Simulation summary

* bare NiO(100), reaction NiCl2(NH3)* + NH3(g) → NiCl2(NH3)2* at a top Ni atom (originally bonded to 5 O), 1.38 nm² cell: rev-vdW-DF2//r²SCAN+rVV10 (remark: not checked against measurements) ΔE of ligand uptake -0.68 eV
* fluorinated (-111) facet of m-HfO₂ carrying 18.3 F per square nanometre, reaction Hf* + F* + Zn(C2H5)2(g) → Hf(C2H5)* + ZnF(C2H5)(g) at a top Hf atom (originally bonded to 6 F; already out on the surface, 6.3 Å from its lattice site), surface: rebuilt, cell area: 1.31 nm²: rev-vdW-DF2//r²SCAN+rVV10 (remark: not checked against measurements; the surface has many rebuilt forms, and lower ones may exist; the surface is metastable, as it has a lower form) ΔE of ligand uptake 1.06 eV
* a-ZrF₄, reaction ZrH* + F* + H2(g) → ZrH2* + HF(g) at a top Zr atom (originally bonded to 6 F), 1.39 nm² supercell: r²SCAN+rVV10 (remark: not checked against measurements; one site of one small amorphous model) ΔE of ligand uptake 2.10 eV
* (0001) surface of fluorinated α-Al₂O₃, 15.3 F atoms/nm², reaction Al(NH2)2* + F* + NH3(g) → Al(NH2)3* + HF(g) at a top Al atom (originally bonded to 3 O and 3 F), 1.37 nm² supercell: ωB97M-V//r²SCAN+rVV10 (remark: not checked against measurements; a state may be metastable) ΔE of ligand uptake 0.97 eV